First-principles data

With HSEsol, we obtain for MgSnO3 (R3c) a mean atomic volume of 10.8 Å3/atom.
With r2SCAN0, we obtain for Mg<sub>4</sub>Bi<sub>2</sub>O<sub>9</sub> (P-3c1, no. 165) a mean atomic volume of 11.2 Å3/atom.
With r2SCAN+rVV10 with the gap of HSE06, with independent particles, we obtain for Sc<sub>2</sub>GeTe<sub>4</sub> (P2/m, no. 10) a film extinction coefficient at 633 nm of 0.75 and a refractive index n of the film at 633 nm of 5.00.
Calculations on the (112) surface of La2ZnSb4 (P-4m2) with r2SCAN yield a surface formation energy of 0.69 J/m².
Calculations on HoTaC2 (R-3m) with PBEsol yield a shear elastic modulus of 167 GPa and an E-modulus of 403 GPa.
Calculations on Sr4V4O11 (C2) with r2SCAN yield a bulk modulus B of 102 GPa.
With r2SCAN, we obtain for Y6In2N (Fm-3m) a mean atomic volume of 25.5 Å3/atom.
Calculations on Hf4MnZn3 (P4/mmm) with r2SCAN yield an E<sub>f</sub> of -0.21 eV atom⁻¹.
With r2SCAN, we obtain for Cu2CdSiSeS3 (Cm) a shear elastic modulus of 30 GPa and an E-modulus of 79 GPa.
With r2SCAN, averaged at 300 K, over all directions, we obtain for Mg<sub>2</sub>Ca<sub>2</sub>As<sub>2</sub>O (C2/m, no. 12) a direction-averaged hole mass of 0.49 m0.
With HSE06, we obtain for beta-Ga<sub>2</sub>O<sub>3</sub> (C2/m, no. 12) (wavelength: 589) a refractive index n at 589 nm from the HSE06 band structure of 1.86 and a birefringence Δn (λ = 589 nm, HSE06 bands) of 0.023.
Calculations on PbMg2GeN4 (Pmn21) with Kwant, on bands from HSE06 with spin-orbit coupling yield a peak tunnelling current density under forward bias of 1.7 log₁₀ of A/cm², an area-specific tunnel resistance at V = 0 of -3.4 log₁₀ of Ω cm² and a tunnel current density J<sub>tun</sub> at a reverse voltage of 0.3 V of 3.9 log₁₀ of A/cm².
Calculations on Sc<sub>2</sub>SrO<sub>4</sub> (Cmcm, no. 63) with PBE0 yield a calculated smallest direct band-gap energy E<sub>g</sub>,dir of 5.35 eV, a calculated SOC-corrected band gap of 5.24 eV, a volumetric mass density of 4.57 g/cm^3 and an E<sub>hull</sub> (compound itself excluded from the hull) of 34 meV/atom. Experimentally, Sc2SrO4 (Pnma) has a density of 4.59 g/cm³.
Calculations on half-Heusler RuVSb (compare: mixture) with RPBE yield a V<sub>0</sub> (RPBE) of 18.71 Å3/atom and a RPBE formation energy of -0.215 eV atom⁻¹.
Calculations on Cu2MgSnSe4 (I-42m) with HSE06 yield a calculated smallest direct band-gap energy E<sub>g</sub>,dir of 0.95 eV and a calculated SOC-corrected band gap of 0.88 eV.
With r2SCAN, we obtain for GaNb<sub>2</sub>C MAX phase (P6<sub>3</sub>/mmc, no. 194) a bandwidth of hyperbolic dispersion of 0.00 eV, a CIE 1976 a,b chroma of 1, a CIELAB lightness of 74.7, an a* value of -1, a CIELAB b* of -1 and a lowest principal plasma energy of 2.99 eV.
With B3LYP, we obtain for CuMg2GaS4 (Pmn21) (remark: without LO-TO splitting) an ω<sub>max</sub>(Γ) of 364 cm^-1.
Calculations on the (013) surface of CuNbSi (Pnma, no. 62) with r2SCAN yield a work function Φ of 4.44 eV.
With Boltzmann equation in r2SCAN, we obtain for HgGeTeO<sub>6</sub> (P312, no. 149) a r2SCAN BTE coherent share of κ<sub>lat</sub> at room temperature of 3.45 %, a ratio of maximum to minimum directional lattice thermal conductivity at room temperature from the Boltzmann transport equation with the r2SCAN functional of 2.25, a lattice thermal conductivity along the least conductive direction at room temperature (BTE, r2SCAN) of 3.42 W/m-K, a mean phonon Γ/ω at room temperature (r2SCAN BTE) of 1.26 % and a lattice thermal conductivity (κ<sub>xx</sub> + κ<sub>yy</sub> + κ<sub>zz</sub>)/3 at room temperature in r2SCAN of 6.3 W/m-K.
Calculations on Hf5ZnSb3 (P63/mcm) with the bands' velocities (r2SCAN, with PBEsol's spin-orbit correction) yield a r²SCAN intraband plasma frequency with spin-orbit coupling correction, if any of 2.16 eV.
With isotropic Eliashberg theory in r2SCAN, we obtain for Ca5Rh2 (C2/c) a T<sub>c</sub> from the isotropic Eliashberg equations using r2SCAN with any SOC correction applied of 0.0 K.
With r2SCAN, we obtain for the (110) surface of Ho5CuS4 (I4/m) a surface formation energy of 1.01 J/m².
With r2SCAN, we obtain for the (011) surface of CoVNb (Amm2, no. 38) a surface formation energy of 2.67 J/m².
With r2SCAN, we obtain for AgGaTeSe (Cc) a mean atomic volume of 27.7 Å3/atom.
Calculations on GaMgAgTe<sub>3</sub> (Cm, no. 8) with HSE06 yield a magnetic moment per atom of 0.00 μ_B/atom.
Calculations on AlCdSbTe (R3m, no. 160) with Boltzmann equation in r2SCAN yield a r2SCAN BTE coherent share of κ<sub>lat</sub> at room temperature of 0.55 %, a ratio of maximum to minimum directional lattice thermal conductivity at room temperature from the Boltzmann transport equation with the r2SCAN functional of 1.39, a lattice thermal conductivity along the least conductive direction at room temperature (BTE, r2SCAN) of 7.01 W/m-K, a mean phonon Γ/ω at room temperature (r2SCAN BTE) of 0.86 % and a directionally averaged lattice thermal conductivity κ<sub>L</sub> at room temperature from the r2SCAN phonon BTE of 8.84 W/m-K.
Calculations on the (110) surface of V4Zn5 (I4/mmm) with r2SCAN yield a surface formation energy of 1.66 J/m².
With r2SCAN+rVV10, we obtain for GaCdAgTe<sub>3</sub> (Cm, no. 8) an aa component of the lattice thermal conductivity tensor at room temperature (BTE with r2SCAN force constants) of 1.46 W/m-K, a κ<sub>lat</sub>,b (300 K, BTE, r2SCAN) of 1.95 W/m-K, a lattice contribution to the c-axis thermal conductivity at room temperature from Boltzmann transport theory at the r2SCAN level of 1.53 W/m-K, a mean free path above which phonons carry half of the heat at room temperature (Boltzmann transport, r²SCAN) of 49.1 nm, a directionally averaged lattice thermal conductivity κ<sub>l</sub> at room temperature for a monoisotopic composition (Peierls–Boltzmann equation, r2SCAN) of 1.67 W/m-K and a four-phonon (4ph) share of scattering among the phonons responsible for heat transport at room temperature from the Peierls–Boltzmann equation in r2SCAN of 30.2 %.
Calculations on Cd2Si2SbAs3 (C2) with r2SCAN yield a phonon thermal conductivity κ<sub>ph</sub> in the direction where it is highest, from the Boltzmann equation with r2SCAN at room temperature of 6.22 W/m-K.
With r2SCAN, we obtain for GaNi<sub>3</sub>Ta<sub>2</sub> (P6<sub>3</sub>/mmc, no. 194) a mean atomic volume of 13.2 Å3/atom.
Calculations on RuBi<sub>6</sub>O<sub>12</sub> (R-3, no. 148) with r2SCAN (remark: the magnetic order is undecided) yield a magnetic moment per atom of 0.11 μ_B/atom.
Calculations on the (100) surface of AuMgSb (F-43m, no. 216) with r2SCAN yield a work function Φ of 4.21 eV.